Computed values

one-shot HSE06 on r2SCAN+rVV10 orbitals and geometries predicts that a free-standing (111)-cut slab of CaF₂-type CeO2 (Fm-3m) containing 6 cation planes (1×2 cell, bare, 2 Y_Ce + 1 V_O per 102 Å² cell, dopants in the second cation layer) (remark: the same calculation in r2SCAN+rVV10 missed its lab check) has a segregation energy relative to the middle of the film (negative = favorable) of -0.221 eV per Y. one-shot HSE06 on r2SCAN+rVV10 orbitals and geometries predicts that a freestanding (001)-oriented ZrO2 thin film 6 cation layers thick, cut from the ferroelectric orthorhombic Pca2_1 phase (P ∥ c, 1×2 supercell of area 53 Å², 2 OH⁻/H⁺ adsorbate pairs on the +/− polar faces, 2 Y on Zr sites plus 1 V_O, dopants in the first cation layer at the + face) (remark: the same calculation in r2SCAN+rVV10 missed its lab check; includes a lasting rearrangement of the host; the doped film is only metastable with the dopants in the middle; includes a rearrangement of a face with the dopants in the middle) has a segregation energy relative to the middle of the film (negative = favorable) of -0.100 eV per Y. one-shot HSE06 on r2SCAN+rVV10 orbitals and geometries predicts that a free-standing Hf0.5Zr0.5O2 slab (parent phase: tetragonal P42/nmc, orientation: (101), cation layers: 6) (indexed on a 3.6 × 3.6 × 5.2 Å cell, Hf and Zr in alternate planes, with 2 H2O taken up on each face, doped with 2 Y for Hf and 1 O vacancy per 45 Å² cell, dopants in the second cation layer at the face with the higher vacuum level before doping) (remark: the same calculation in r2SCAN+rVV10 missed its lab check) has a segregation energy relative to the middle of the film (negative = favorable) of -0.065 eV per Y. PBEsol on r2SCAN+rVV10 geometries predicts that an unsupported 6-cation-layer HfO2 (-111) slab cleaved from the monoclinic P21/c phase (2×1 cell, bare, 2 Y_Hf + 1 V_O per 87 Å² cell, dopants in the second cation layer) (remark: the same calculation in r2SCAN+rVV10 missed its lab check; includes a move of the O vacancy to the surface) has a segregation energy relative to the middle of the film (negative = favorable) of -0.251 eV per Y. r2SCAN on r2SCAN+rVV10 geometries predicts that an isolated slab of 6 cation layers cleaved from bulk rutile TiO2 (P42/mnm) along the (110) plane (1 Y (on Ti) + 1 H (interstitial) per 38 Å² 2×1 cell, clean faces, dopants in the first cation layer) (remark: the same calculation in r2SCAN+rVV10 missed its lab check) has a segregation energy relative to the middle of the film (negative = favorable) of -0.598 eV per Y.